Crystal; Case; Theory; Remark; ΔH_298K for the reaction [eV]
reaction Cu(acac)2(g) + 2 AlH3(N(CH3)3)(g) → Cu(s) + 2 AlH2(acac)(g) + 2 N(CH3)3(g) + H2(g); acac: acetylacetonate; ωB97M(2) with measured sublimation enthalpies; the same calculation in ωB97M-V missed its lab check; -3.20